DFT results

Ru2NiAl3 (Cmmm) was studied in r²SCAN, where its atomic volume equals 13 Å^3/atom.
Ga2BN2P (Imm2) was studied in PET-MAD-S 1.6 (machine-learned potential), where its atomic volume equals 12 Å^3/atom.
Within WC, ScAlN2 (P-4m2) is found to have an atomic volume of 12 Å^3/atom.
Ge2BiSbSe5 (R3m) was studied in r²SCAN+rVV10, where its atomic volume equals 26 Å^3/atom.